HSEsol run on wurtzite MgTe finished: net magnetization = 0.00 μ_B/atom
LDA run on tetragonal U₂Co₂In in P4/mbm, #127 finished: mass density = 13.92 g cm⁻³, decomposition energy (negative if stable) = 141 meV per atom, Fermi-level density of states = 1.21 per eV per atom
r2SCAN run on LuAsO4 in I41/a finished: κ_lat along the a axis at 300 K from the phonon Boltzmann equation in r2SCAN = 10.41 W m⁻¹ K⁻¹, r2SCAN lattice thermal conductivity κL in the b direction at 300 K from the phonon Boltzmann equation = 10.41 W m⁻¹ K⁻¹, lattice thermal conductivity κL in the c direction at 300 K from the phonon BTE with the r2SCAN functional = 6.83 W m⁻¹ K⁻¹, κ-weighted median phonon MFP (r2SCAN, BTE, 300 K) = 49.4 nm, direction-averaged phonon thermal conductivity of the isotopically pure crystal at 300 K from the Boltzmann transport equation with r2SCAN = 9.23 W m⁻¹ K⁻¹, Γ_4ph/Γ_total of heat-carrying phonons at 300 K (r2SCAN, BTE) = 2.9 %
r2SCAN run on rhombohedral ErNi₃Al₉ in R32, #155, (02-21)-oriented surface, ISPIN = 1 finished: surface energy per unit area = 1.69 J/m^2
r2SCAN run on orthorhombic KCuScTe₃ in Cmcm, #63 finished: E_f = -1.00 eV/atom
r2SCAN run on Zr5CrSb2 in I4/mcm, (310) surface finished: surface energy per unit area = 1.45 J/m^2
r²SCAN+rVV10 run on tetragonal ordered BeTe₀.₇₅Se₀.₂₅ in P-4m2, #115, (114)-oriented surface finished: valence band maximum below the vacuum level = 5.63 eV
r2SCAN run on monoclinic Ca₂Ni₂In in C2/c, #15 finished: mass density = 4.98 g cm⁻³, decomposition energy (negative if stable) = 33 meV per atom, energy of cohesion = 3.45 eV/atom, Fermi-level density of states = 0.54 per eV per atom
HSE06 run on rhombohedral Sr₆YSc(BO₃)₆ in R-3, #148 finished: calculated direct gap Eg^dir = 6.61 eV, calculated SOC-corrected band gap = 6.55 eV
r2SCAN run on orthorhombic Nb₅Bi in Cmmm, #65, (010)-oriented surface finished: surface energy per unit area = 1.46 J/m^2
r2SCAN run on tetragonal MnZn₂Ga in P4/mmm, #123 finished: bulk modulus = 91 GPa
r2SCAN run on pyrite-type MgTe₂, (100)-oriented surface finished: surface energy per unit area = 0.28 J/m^2
MPB, on r²SCAN with the gap of HSE06 run on Cu3PS4 in Pmn21 finished: smallest distance between the centers of two waveguides for 1550 nm light = 1334 nm
r²SCAN+rVV10 run on orthorhombic Er₂ZnGe₄ in Amm2, #38 (remark: 4f moments left out) finished: net magnetization = 0.00 μ_B/atom
r²SCAN+rVV10 run on orthorhombic TiTa₆Mo₅ in Cmmm, #65 finished: rigidity modulus = 65 GPa, elastic modulus (E) = 177 GPa
r2SCAN run on tetragonal Ba₂TaNb₄O₉ in P4/mmm, #123 finished: bulk modulus = 194 GPa
HSE06 run on CaAg2Se2 in P-3m1 finished: calculated direct gap Eg^dir = 1.52 eV
r²SCAN+rVV10 run on tetragonal Cu₂ZnGeTe₄ in I-42m, #121, temperature: 300 finished: Γ_4ph/Γ_total of heat-carrying phonons at 300 K (r2SCAN, BTE) = 17.4 %, κ-weighted median phonon MFP (r2SCAN, BTE, 300 K) = 142.5 nm
r2SCAN run on cubic CuNi₂O₄ in Fd-3m, #227, (311)-oriented surface finished: surface energy per unit area = 1.25 J/m^2
r2SCAN run on hexagonal ThCo₂Ga₃ in P6/mmm, #191 finished: rigidity modulus = 60 GPa, elastic modulus (E) = 155 GPa
r2SCAN run on tetragonal Ag₆ZnIn₂ in P4₂/mnm, #136 finished: mass density = 9.68 g cm⁻³, decomposition energy (negative if stable) = 24 meV per atom, energy of cohesion = 2.63 eV/atom, Fermi-level density of states = 0.27 per eV per atom
r2SCAN run on monoclinic ZrO₂ finished: mass density = 5.78 g cm⁻³, decomposition energy (negative if stable) = -364 meV per atom, energy of cohesion = 7.53 eV/atom [expt.: density = 5.89 g/cm³ (monoclinic, 298 K), cohesive energy = 7.63 eV per atom (monoclinic, atomization enthalpy at 298 K, thermochemical cycle)]
r2SCAN run on trigonal Sc₃Ru₂Au in P-3m1, #164 finished: rigidity modulus = 61 GPa, elastic modulus (E) = 161 GPa
r²SCAN+rVV10 run on hexagonal Cs₆Hg₄Cd in P6₃mc, #186 finished: volume = 50.9 Å3/atom